1. hexagonal ZnPbSe$_{2}$ (P6$_{3}$mc): rVV10 hole mass (harmonic mean over directions) 0.762 m_e
2. trigonal ordered Sn$_{0.25}$Ge$_{0.25}$Si$_{0.5}$O$_{2}$ (P3m1): revTPSS (remark: doubtful) hole mass (harmonic mean over directions) 2.370 m_e